{"compound": "SiF2 on the Si-terminated (110) surface of Mo3Si", "method": "r2SCAN+rVV10//rev-vdW-DF2", "remark": "the same calculation in rev-vdW-DF2 missed its lab check on binding energies", "Gibbs free energy change on adsorption (harmonic) at 200 °C and 10 Pa [eV]": -1.03, "Gibbs free energy change on adsorption (harmonic) at 300 °C and 10 Pa [eV]": -0.78, "Gibbs free energy change on adsorption (harmonic) at 400 °C and 10 Pa [eV]": -0.53}
{"compound": "amorphous InGaZnO4 with 6.9 OH per nm²", "system": "bis(ethylcyclopentadienyl)ruthenium adsorbed, 1.16 nm² cell", "method": "transition-state theory on r2SCAN+rVV10", "remark": "not checked against measurements; crowded by its periodic images; one patch of a glass that a learned potential made; the slab has a lower form", "Arrhenius desorption activation energy of the intact molecule at 250 °C [eV]": 1.19, "log10 of the frequency factor for molecular desorption in s⁻¹ at 250 °C": 17.9, "log10 of the molecular desorption rate constant in s⁻¹ at 150 °C": 3.7, "log10 of the molecular desorption rate constant in s⁻¹ at 250 °C": 6.5, "log10 of the molecular desorption rate constant in s⁻¹ at 350 °C": 8.3, "log10 of the molecular desorption rate constant in s⁻¹ at 450 °C": 9.6}
{"compound": "F-adsorbed diamond(100) (θ = 15.8 F/nm², clean starting surface: 2×1, symmetric dimers)", "system": "removal of one surface atom as CF4(g), periodic surface cell, 1.01 nm² in area", "method": "RPBE//r2SCAN+rVV10", "remark": "not checked against measurements; an upper bound; r2SCAN+rVV10's magnetism here may be an artefact", "lowest removal energy found among the sites, with any ligands supplied by the surface [eV]": 5.45}
{"compound": "oxidative addition Fe(CO)4(g) + H2(g) → FeH2(CO)4(g)", "method": "ωB97X-D3(BJ)", "entropy change of the reaction at 298 K and 1 bar [J/(mol K)]": -147.1, "ΔZPE of reaction [kJ mol⁻¹]": 21.9}
{"compound": "Lu-substituted Al0.75Sc0.25N in the layered hexagonal phase, kept flat, with Lu at 12.5% cation-site occupancy", "system": "cell and ions relaxed to zero stress, single Al30Sc12Lu6N48 SQS cell", "method": "r2SCAN meta-GGA", "remark": "not checked against measurements", "energy referenced to the wurtzite polymorph [meV per formula unit]": 105.7}
{"compound": "O-site F dopant in amorphous InGaZnO (In/Ga/Zn = 3/1/2)", "system": "mean of the values at the individual sites", "method": "HSE06 (relaxed in HSE06)", "remark": "a learned potential made the glass; not checked against measurements; some sites trap no further electrons; some of its traps are shallow in r2SCAN, and may ionise in a larger cell", "(-/+) CTL below the CBM [eV]": -0.80}
{"compound": "aqueous cleavage of the Si-Si bond of Si(SiH3)(CH3)(OH)-SiH3 (a cluster model of silicon with carbon) by F⁻", "system": "3 additional explicit H₂O, etchant at 1 mol L⁻¹, associative reaction path", "method": "PBE0-D3(BJ)/SMD//B3LYP-D4", "remark": "this method missed its lab check", "Gibbs free energy of activation ΔG‡ at 25 °C for the greatest climb from the reactants or any previously reached minimum [kJ mol⁻¹]": 68.1, "base-10 logarithm of the per-bond Eyring rate in s⁻¹ at 25 °C and an etchant concentration of 1 mol L⁻¹": 0.9}
{"compound": "N on O's site in amorphous Ga-Zn oxide (Ga:Zn = 1:1)", "system": "at an O site originally bonded to Ga at 1.91 Å, Zn at 1.98 Å, Zn at 2.00 Å, Zn at 2.02 Å", "method": "r2SCAN meta-GGA", "remark": "a learned potential made the glass; not checked against measurements, and a related check on crystals missed; a single hole may be bound too weakly; one site in one model", "correlation energy U [eV]": 0.08}
{"compound": "amorphous In-Ga oxide (In:Ga = 1:2)", "system": "O atom (bonded to 2 In and 1 Ga; 3.78 Å from the defect) at an O vacancy holding one H (charge +1; as H on metal; the missing O was bonded to 2 In and 1 Ga; nearest metals Ga at 1.9 Å, In at 2.2 Å, In at 2.4 Å, Ga at 3.0 Å and Ga at 3.4 Å)", "method": "HSE06 on r2SCAN geometries", "remark": "such values missed their lab check; a learned potential made the glass", "¹⁷O quadrupolar coupling constant C_Q [MHz]": 4.49}
{"compound": "Sb_Si at the CoSi2(111)/β-Si3N4(0001) coincidence interface (Si-terminated CoSi2)", "system": "1 solute per 0.49 nm², 4:1 surface unit cell match, twist angle 0°, Si3N4 strain -1.2% and -1.2%", "method": "RPBE", "remark": "the same calculation in r2SCAN missed its lab check; an idealized interface, with no sites tried inside the Si3N4; the fracture surfaces are metastable", "change in Griffith work of interfacial separation per solute atom (Rice-Wang, negative if embrittling), solute on the CoSi2 fracture surface [eV]": -2.05}
{"compound": "NbNiP", "space_group": "Pnma", "system": "relaxed using the r2SCAN functional, b the shortest axis and c the longest", "method": "r2SCAN + spin-orbit coupling", "G/A (ballistic) across (111) [×10¹⁵ S/m²]": 0.176}
{"compound": "gas-phase reaction HfMe4 + NH3 → HfMe3(NH2) + CH4", "method": "r2SCAN-D4//PBE0-D3(BJ)", "remark": "not checked against measurements; the barrier from the reactants' complex may be much higher", "enthalpy of activation at 298 K (one step, relative to separated reactants) [kJ mol⁻¹]": 23.8}
{"compound": "filled skutterudite LaFe4P12", "system": "r2SCAN-optimized geometry", "method": "LAK + Boltzmann transport with a constant mean free path", "remark": "the same calculation in r2SCAN missed its lab check", "apparent carrier density 1/(e·abs(⟨RH⟩)) at 295 K [×10²² cm⁻³]": 0.716, "Hall mobility at 295 K divided by the mean free path in nm [cm2/V·s]": 2.38}
{"compound": "amorphous In-Zn-O with In:Zn = 2:1", "system": "In atom (neighbours O at 2.05, 2.13, 2.14 and 2.17 Å; H at 1.85 and 2.41 Å; nearest metal Zn at 3.17 Å; 1.85 Å from the defect) at an O vacancy holding two H (charge +1; as two H on metals; the missing O was bonded to 3 In and 1 Zn; nearest metals In at 2.2 Å, In at 2.2 Å, In at 2.5 Å, Zn at 2.6 Å and In at 3.3 Å)", "method": "LAK on r2SCAN geometries", "remark": "a learned potential made the glass; the structure isn't a minimum in HSE06; this form is never the stable one in HSE06", "s contribution to the local spin moment in the PAW sphere [electrons]": -0.004, "l = 1 projected spin population in the atom's PAW augmentation sphere [electrons]": -0.004, "net spin of d character in the atom's projector augmented-wave sphere [electrons]": 0.006}
{"compound": "bare Ru(0001)", "system": "reaction HfCp(OMe)3 → Hf(C5H5)(OMe)2* + OMe* (HfCp(OMe)3 = (cyclopentadienyl)trimethoxohafnium) at a full inhibitor layer of acetic acid (bound by AcOH → C2H3O2* + ½ H2; 7.6 per nm²), less one molecule per cell,, 1.57 nm² cell", "method": "rev-vdW-DF2//r2SCAN+rVV10", "remark": "not checked against measurements; a product has no bond to the surface, and might desorb; the inhibitors move aside, over an unknown barrier", "reaction energy before product desorption, relative to the separated reactants [eV]": -0.29}
{"compound": "gaseous TeI", "system": "name: tellurium monoiodide", "method": "PBE0-D3(BJ)//ωB97X-D3(BJ)", "remark": "not checked against measurements", "VIE [eV]": 8.37, "IE_ad [eV]": 8.37, "electron affinity E(optimized neutral) − E(optimized anion) [eV]": 2.29}